Calculated properties

MgNi₄Zn (F4̄3m, No. 216), neutral boron at an interstitial site, 24-atom cell / SCAN+rVV10 / density of states within about 0.4 eV of the Fermi level: 0.851 states/eV per atom
Sr₂CaAg₂ (P4/mbm, No. 127), neutral calcium-site vacancy, 30-atom cell, from the pure elements / BEEF-vdW (remark: doubtful: it includes the strain energy of another functional's geometry) / formation energy: 0.79 eV
Ca₃MgSO₃ (Amm2, No. 38) / DFT-PBEsol (remark: doubtful: the cell and its end members may not have kept one structure) / energy of mixing from Ca3MgO4 and Ca3MgS4 in the Cmmm structure: 128.0 meV/atom
Mo₃Pb (Pm3̄n, No. 223) / DFT-r2SCAN / density of states within about 0.4 eV of the Fermi level: 0.612 states/eV per atom